Simulation summary

4H-SiC [P63mc], interstitial Ir, 4H polytype, charge +3 / r²SCAN (remark: such values missed their lab check) / C 1s BE(defective) − BE(pristine), initial state only, 3-atom mean for the lower-valued of 2 kinds of site at 2.2 Å from the defect centre 2.24 eV / C 1s BE(defective) − BE(pristine), initial state only, 3-atom mean for the higher-valued of 2 kinds of site at 2.2 Å from the defect centre 2.47 eV